{"compound": "ordered Ba₀.₅Sr₀.₅Cl₂", "space_group": "P6̄, no. 174", "system": "species: H2O", "method": "r2SCAN+rVV10", "energy given off on taking up H2O [eV per molecule]": 0.87, "mass that the first step takes up as H2O [%]": 2.5}
{"compound": "BaLu2O4", "space_group": "Cmcm", "method": "PBE", "formation energy [eV per atom]": -3.21}